Relaxed structures from a DFT study of the gas-phase ligand exchange ReCl5 + Al(CH3)3 → Re(CH3)Cl4 + Al(CH3)2Cl

They can include metastable forms and fragments. Learned potentials proposed many of the starting structures.

A free molecule (1 C, 4 Cl, 3 H and 1 Re atoms, triplet), relaxed in ωB97X-D3(BJ):
9
pbc="F F F"
Re 0.139 -0.802 0.099
C -0.193 1.21 -0.071
H -0.433 1.274 -1.152
H 0.712 1.796 0.131
H -1.065 1.535 0.51
Cl -0.089 -1.978 -1.762
Cl -2.098 -1.047 0.557
Cl 0.68 -1.59 2.084
Cl 2.345 -0.398 -0.396

A free molecule (1 C, 4 Cl, 3 H and 1 Re atoms, singlet), relaxed in ωB97X-D3(BJ):
9
pbc="F F F"
Re 0.146 -0.807 0.055
C -0.2 1.208 -0.003
H -0.465 1.321 -1.075
H 0.705 1.793 0.204
H -1.061 1.501 0.61
Cl -0.119 -1.889 -1.855
Cl -2.075 -1.081 0.551
Cl 0.738 -1.692 1.983
Cl 2.331 -0.354 -0.47

The products' complex (1 Al, 3 C, 5 Cl, 9 H and 1 Re atoms, triplet), relaxed in ωB97X-D3(BJ):
19
pbc="F F F"
Re -0.757 0.488 2.052
Cl -0.582 -1.533 0.671
Cl -1.247 -0.778 3.81
Cl -2.764 0.824 1.058
Cl -0.111 1.7 -0.094
Cl -0.734 2.387 3.254
Al -0.147 -0.281 -1.232
C 1.673 -0.702 -1.771
H 1.982 -0.066 -2.619
H 1.75 -1.75 -2.109
H 2.416 -0.559 -0.97
C 1.327 0.466 1.987
H 1.771 -0.165 1.211
H 1.764 1.471 1.989
H 1.467 -0.006 2.98
C -1.712 -0.36 -2.371
H -1.841 -1.371 -2.796
H -2.634 -0.104 -1.828
H -1.618 0.34 -3.219

An intermediate (1 Al, 3 C, 5 Cl, 9 H and 1 Re atoms, triplet), relaxed in ωB97X-D3(BJ):
19
pbc="F F F"
Re -0.483 -0.04 2.223
Cl -1.686 1.488 3.382
Cl -0.109 -1.273 4.078
Cl 1.381 1.235 2.262
Cl 0.834 -1.742 1.019
Cl -2.336 -1.067 1.449
Al 0.438 -0.428 -0.758
C 2.094 0.424 -1.301
H 2.769 -0.325 -1.752
H 1.922 1.201 -2.066
H 2.633 0.888 -0.461
C -0.804 -1.316 -1.954
H -1.686 -1.719 -1.432
H -0.302 -2.163 -2.455
H -1.159 -0.639 -2.749
C -0.772 1.12 0.307
H -1.318 1.929 0.81
H 0.073 1.666 -0.153
H -1.491 0.759 -0.448

The reactants' complex (1 Al, 3 C, 5 Cl, 9 H and 1 Re atoms, triplet), relaxed in ωB97X-D3(BJ):
19
pbc="F F F"
Re -1.399 2.096 1.607
Cl -1.09 3.689 3.198
Cl -1.175 0.505 3.091
Cl 0.309 2.846 0.465
Cl -1.754 0.463 -0.044
Cl -3.408 2.856 1.165
Al 0.412 -0.784 -0.645
C 1.411 -0.683 1.052
H 0.935 -1.255 1.865
H 2.4 -1.148 0.882
H 1.619 0.334 1.426
C -0.512 -2.467 -1.054
H -1.263 -2.351 -1.854
H -1.025 -2.893 -0.175
H 0.208 -3.229 -1.404
C 0.987 0.345 -2.147
H 1.432 1.309 -1.851
H 1.755 -0.192 -2.734
H 0.157 0.56 -2.843

The reactants' complex (1 Al, 3 C, 5 Cl, 9 H and 1 Re atoms, triplet), relaxed in ωB97X-D3(BJ):
19
pbc="F F F"
Re -2.53 -0.132 1.581
Cl -2.462 -1.49 -0.132
Cl -1.132 1.357 0.42
Cl -1.044 -0.234 3.183
Cl -3.908 -1.543 2.708
Cl -4.037 1.46 1.631
Al 0.904 0.159 -0.598
C 0.145 -0.282 -2.358
H -0.483 -1.188 -2.371
H -0.457 0.547 -2.769
H 0.968 -0.456 -3.075
C 1.187 -1.295 0.702
H 2.027 -1.913 0.332
H 1.485 -0.93 1.698
H 0.34 -1.99 0.833
C 2.061 1.74 -0.463
H 2.203 2.07 0.58
H 3.065 1.522 -0.869
H 1.668 2.599 -1.034
